Within MACE-MPA-0 (machine-learned potential), PbLa2O5 [Pbam] is found to have a Hill-averaged shear modulus G_H of 50.94 GPa, a Hill-averaged Young's modulus of 134.4 GPa, a Γ-point frequency of the computational cell's topmost phonon branch of 484.8 cm^-1, a ν_VRH of 0.319, a v_L (polycrystal) of 4.850 km s⁻¹ and a polycrystalline transverse sound velocity of 2.500 km s⁻¹.
Within MACE-MPA-0 (machine-learned potential), CuMg3Sr [P21/m] is found to have a Hill-averaged shear modulus G_H of 11.35 GPa, a Hill-averaged Young's modulus of 30.08 GPa, a ν_VRH of 0.325, a v_L (polycrystal) of 3.860 km s⁻¹, a polycrystalline transverse sound velocity of 1.965 km s⁻¹ and a Debye temperature derived from elastic moduli of 223.3 K.
Within MACE-MPA-0 (machine-learned potential), Cu2LuLaO5 [Cm] is found to have a Hill-averaged shear modulus G_H of 45.30 GPa, a Hill-averaged Young's modulus of 120.8 GPa, a Γ-point frequency of the computational cell's topmost phonon branch of 551.6 cm^-1, a ν_VRH of 0.334, a v_L (polycrystal) of 4.973 km s⁻¹ and a polycrystalline transverse sound velocity of 2.485 km s⁻¹.
Co2Ru10Mo3Ta [I4/mmm] was studied in SevenNet-0 (machine-learned potential), where its Hill-averaged shear modulus G_H equals 40.45 GPa, its Hill-averaged Young's modulus equals 115.1 GPa, its Γ-point frequency of the computational cell's topmost phonon branch equals 217.9 cm^-1, its energy of mixing ΔE_mix (reference states: Ta2Ru5Co and Mo2Ru5Co, both in space group P4/mmm) equals 13.86 meV per atom, its ν_VRH equals 0.423 and its v_L (polycrystal) equals 5.096 km s⁻¹.
ZnAu2PtSc4 [R-3m] was studied in PET-OMat-S (machine-learned potential), where its Hill-averaged shear modulus G_H equals 31.23 GPa, its Hill-averaged Young's modulus equals 84.68 GPa, its second-order elastic constant C11 equals 150.8 GPa, its second-order elastic constant C12 equals 83.87 GPa, its second-order elastic constant C13 equals 64.28 GPa and its second-order elastic constant C33 equals 155.5 GPa.
Within PBEsol, La2CSe [R-3m] is found to have a Hill-averaged shear modulus G_H of 45.54 GPa, a Hill-averaged Young's modulus of 115.8 GPa, a second-order elastic constant C11 of 137.9 GPa, a second-order elastic constant C12 of 55.57 GPa, a second-order elastic constant C13 of 57.36 GPa and a second-order elastic constant C33 of 143.3 GPa.
Within PET-OMat-S (machine-learned potential), Ni7Al [I4/mmm] is found to have a Hill-averaged shear modulus G_H of 89.34 GPa, a Hill-averaged Young's modulus of 232.8 GPa, a second-order elastic constant C11 of 266.0 GPa, a second-order elastic constant C12 of 161.1 GPa, a second-order elastic constant C13 of 163.5 GPa and a second-order elastic constant C33 of 265.6 GPa.
Within PBEsol, ZnSiAsP [I212121] is found to have a Hill-averaged shear modulus G_H of 49.29 GPa, a Hill-averaged Young's modulus of 123.5 GPa, an energy of mixing ΔE_mix (reference states: ZnSiP2 and ZnSiAs2, both in space group I-42d) of 8.183 meV per atom, a ν_VRH of 0.253, a v_L (polycrystal) of 6.003 km s⁻¹ and a polycrystalline transverse sound velocity of 3.451 km s⁻¹.
Within PET-OMAD-S (machine-learned potential), SnGaTi4 [P-6m2] is found to have a Hill-averaged shear modulus G_H of 55.62 GPa, a Hill-averaged Young's modulus of 145.0 GPa, a second-order elastic constant C11 of 203.1 GPa, a second-order elastic constant C12 of 125.5 GPa, a second-order elastic constant C13 of 46.48 GPa and a second-order elastic constant C33 of 265.3 GPa.
SnBa2P2 [P21/c] was studied in PET-MAD-S 1.6 (machine-learned potential), where its Hill-averaged shear modulus G_H equals 19.69 GPa, its Hill-averaged Young's modulus equals 49.93 GPa, its Γ-point frequency of the computational cell's topmost phonon branch equals 311.4 cm^-1, its ν_VRH equals 0.268, its v_L (polycrystal) equals 3.624 km s⁻¹ and its polycrystalline transverse sound velocity equals 2.040 km s⁻¹.
Within LDA, In6P4SbAs [C222] is found to have a Hill-averaged shear modulus G_H of 29.55 GPa, a Hill-averaged Young's modulus of 76.67 GPa, a Γ-point frequency of the computational cell's topmost phonon branch of 325.1 cm^-1, an energy of mixing ΔE_mix (reference states: In3P2As and In3P2Sb, both in space group I-4m2) of 2.094 meV per atom, a ν_VRH of 0.297 and a Vickers hardness (empirical model) of 4.462 GPa.
Ni2Co5Rh [Pmmn] was studied in PET-OMat-S (machine-learned potential), where its Hill-averaged shear modulus G_H equals 89.55 GPa, its Hill-averaged Young's modulus equals 227.4 GPa, its ν_VRH equals 0.270, its v_L (polycrystal) equals 5.481 km s⁻¹, its polycrystalline transverse sound velocity equals 3.077 km s⁻¹ and its Debye temperature derived from elastic moduli equals 454.3 K.
Within SevenNet-0 (machine-learned potential), CdHgZnS3 [P21] is found to have a Hill-averaged shear modulus G_H of 18.14 GPa, a Hill-averaged Young's modulus of 49.02 GPa, a ν_VRH of 0.351, a v_L (polycrystal) of 3.830 km s⁻¹, a polycrystalline transverse sound velocity of 1.836 km s⁻¹ and a Debye temperature derived from elastic moduli of 211.9 K.
Within PET-OMat-S (machine-learned potential), MnPdSrGe2 [I-4m2] is found to have a Hill-averaged shear modulus G_H of 45.13 GPa, a Hill-averaged Young's modulus of 114.5 GPa, a second-order elastic constant C11 of 152.1 GPa, a second-order elastic constant C12 of 33.39 GPa, a second-order elastic constant C13 of 61.96 GPa and a second-order elastic constant C33 of 122.0 GPa.
Within EAM (force field), AlAgZr [P63/mmc] (remark: doubtful: it relaxed to a cell whose proportions differ from the given one's by over 8%) is found to have a Hill-averaged shear modulus G_H of 27.80 GPa, a Hill-averaged Young's modulus of 76.47 GPa, a second-order elastic constant C11 of 152.0 GPa, a second-order elastic constant C12 of 83.64 GPa, a second-order elastic constant C13 of 68.63 GPa and a second-order elastic constant C33 of 175.7 GPa.
Within r2SCAN, SnCdKRb [Amm2] is found to have a Hill-averaged shear modulus G_H of 7.69 GPa, a Hill-averaged Young's modulus of 19.62 GPa, a ν_VRH of 0.276, a v_L (polycrystal) of 2.592 km s⁻¹, a polycrystalline transverse sound velocity of 1.442 km s⁻¹ and a Debye temperature derived from elastic moduli of 139.9 K.
irarsite (IrAsS) [P213] was studied in r2SCAN, where its Hill-averaged shear modulus G_H equals 123.0 GPa, its Hill-averaged Young's modulus equals 301.2 GPa, its second-order elastic constant C11 equals 400.8 GPa, its second-order elastic constant C12 equals 72.49 GPa, its second-order elastic constant C44 equals 101.3 GPa and its ν_VRH equals 0.224.
Mg3ZnHf4N8 [C2] was studied in SevenNet-0+D3(BJ) (machine-learned potential), where its Hill-averaged shear modulus G_H equals 58.92 GPa, its Hill-averaged Young's modulus equals 156.4 GPa, its Γ-point frequency of the computational cell's topmost phonon branch equals 719.6 cm^-1, its energy of mixing ΔE_mix (reference states: ZnHfN2 and MgHfN2, both in space group I-42d) equals 1.987 meV per atom, its ν_VRH equals 0.328 and its v_L (polycrystal) equals 5.649 km s⁻¹.
Pt6AuCu5 [Immm] was studied in EAM (force field), where its Hill-averaged shear modulus G_H equals 53.57 GPa, its Hill-averaged Young's modulus equals 147.7 GPa, its ν_VRH equals 0.378, its v_L (polycrystal) equals 3.960 km s⁻¹, its polycrystalline transverse sound velocity equals 1.752 km s⁻¹ and its Debye temperature derived from elastic moduli equals 248.1 K.
Within SevenNet-l3i5 (machine-learned potential), AlNb [P4/nmm] is found to have a Hill-averaged shear modulus G_H of 39.37 GPa, a Hill-averaged Young's modulus of 107.2 GPa, a second-order elastic constant C11 of 151.3 GPa, a second-order elastic constant C12 of 121.2 GPa, a second-order elastic constant C13 of 95.10 GPa and a second-order elastic constant C33 of 258.1 GPa.
AgInBaSSe2 [Cmcm] was studied in PBEsol, where its Hill-averaged shear modulus G_H equals 13.52 GPa, its Hill-averaged Young's modulus equals 37.22 GPa, its Γ-point frequency of the computational cell's topmost phonon branch equals 256.6 cm^-1, its ν_VRH equals 0.377, its v_L (polycrystal) equals 3.299 km s⁻¹ and its polycrystalline transverse sound velocity equals 1.468 km s⁻¹.
Within PBEsol, Ta3S5 [P1] is found to have a Hill-averaged shear modulus G_H of 70.01 GPa, a Hill-averaged Young's modulus of 169.8 GPa and a ν_VRH of 0.213.
Within PET-OMat-S (machine-learned potential), GaTi2N [R3m] is found to have a Hill-averaged shear modulus G_H of 95.91 GPa, a Hill-averaged Young's modulus of 236.8 GPa, a second-order elastic constant C11 of 274.9 GPa, a second-order elastic constant C12 of 69.20 GPa, a second-order elastic constant C13 of 97.93 GPa and a second-order elastic constant C33 of 257.6 GPa.
VWO5 [C2/c] was studied in PET-OMat-S (machine-learned potential), where its Hill-averaged shear modulus G_H equals 33.33 GPa, its Hill-averaged Young's modulus equals 84.62 GPa, its Γ-point frequency of the computational cell's topmost phonon branch equals 988.9 cm^-1, its ν_VRH equals 0.270, its v_L (polycrystal) equals 4.681 km s⁻¹ and its polycrystalline transverse sound velocity equals 2.630 km s⁻¹.
Within PET-OMAD-S+D3(BJ) (machine-learned potential), Ga3Al2P2As3 [Cm] is found to have a Hill-averaged shear modulus G_H of 39.59 GPa, a Hill-averaged Young's modulus of 101.3 GPa, a Γ-point frequency of the computational cell's topmost phonon branch of 440.7 cm^-1, an energy of mixing ΔE_mix (reference states: Al5P2As3 and Ga5P2As3, both in space group Imm2) of 2.233 meV per atom, a ν_VRH of 0.279 and a Vickers hardness (empirical model) of 5.978 GPa.
Within SevenNet-0 (machine-learned potential), Ru2CoNi2Al3 [R3m] is found to have a Hill-averaged shear modulus G_H of 44.15 GPa, a Hill-averaged Young's modulus of 123.2 GPa, a second-order elastic constant C11 of 285.4 GPa, a second-order elastic constant C12 of 166.2 GPa, a second-order elastic constant C13 of 142.3 GPa and a second-order elastic constant C33 of 299.5 GPa.
Within EAM (force field), AuNiPdTi [I-4m2] is found to have a Hill-averaged shear modulus G_H of 34.57 GPa, a Hill-averaged Young's modulus of 95.64 GPa, a second-order elastic constant C11 of 159.9 GPa, a second-order elastic constant C12 of 126.5 GPa, a second-order elastic constant C13 of 126.0 GPa and a second-order elastic constant C33 of 154.2 GPa.
Within PET-OMat-S+D3(BJ) (machine-learned potential), Zn2HgMgTe2Se2 [C2] is found to have a Hill-averaged shear modulus G_H of 17.89 GPa, a Hill-averaged Young's modulus of 47.70 GPa, a Γ-point frequency of the computational cell's topmost phonon branch of 306.8 cm^-1, an energy of mixing ΔE_mix (reference states: MgHgZn2Se4 and MgHgZn2Te4, both in space group I-42m) of 6.424 meV per atom, a ν_VRH of 0.333 and a v_L (polycrystal) of 3.534 km s⁻¹.
Sc4YN5 [C2/m] was studied in PBEsol, where its Hill-averaged shear modulus G_H equals 153.1 GPa, its Hill-averaged Young's modulus equals 366.8 GPa, its ν_VRH equals 0.198, its v_L (polycrystal) equals 9.228 km s⁻¹, its polycrystalline transverse sound velocity equals 5.663 km s⁻¹ and its Debye temperature derived from elastic moduli equals 817.8 K.
GaIr2CaSi [P4/nmm] was studied in PET-MAD-S 1.6 (machine-learned potential), where its Hill-averaged shear modulus G_H equals 52.85 GPa, its Hill-averaged Young's modulus equals 141.3 GPa, its second-order elastic constant C11 equals 215.8 GPa, its second-order elastic constant C12 equals 104.7 GPa, its second-order elastic constant C13 equals 114.4 GPa and its second-order elastic constant C33 equals 197.1 GPa.
HfZrMnSi2 [C2/m] was studied in PET-OMat-S (machine-learned potential), where its Hill-averaged shear modulus G_H equals 85.56 GPa, its Hill-averaged Young's modulus equals 216.4 GPa, its ν_VRH equals 0.265, its v_L (polycrystal) equals 5.838 km s⁻¹, its polycrystalline transverse sound velocity equals 3.302 km s⁻¹ and its Debye temperature derived from elastic moduli equals 432.8 K.
Al5CoTaTi3 [P4mm] was studied in PET-OMat-S (machine-learned potential), where its Hill-averaged shear modulus G_H equals 74.55 GPa, its Hill-averaged Young's modulus equals 186.5 GPa, its second-order elastic constant C11 equals 229.1 GPa, its second-order elastic constant C12 equals 53.98 GPa, its second-order elastic constant C13 equals 97.24 GPa and its second-order elastic constant C33 equals 168.7 GPa.